Computed values

Calculations on Na6OTe2 in Fm-3m with DFT-HSE06 yield a ΔHf of -1.0 eV/atom.